Calculated properties

| compound | functional | magnitude of the imaginary vibrational frequency at the first-order saddle point [cm^-1] | breaking F-H bond length in the transition state [Å] | breaking Zr-I bond length in the transition state [Å] | interatomic distance between iodine and hydrogen in the transition state, for the bond that forms [Å] | interatomic distance between zirconium and fluorine in the transition state, for the bond that forms [Å] |
|---|---|---|---|---|---|---|
| gas-phase reaction ZrI4 + HF → ZrFI3 + HI | PBE0-D3(BJ) | 635 | 1.258 | 3.102 | 1.804 | 2.059 |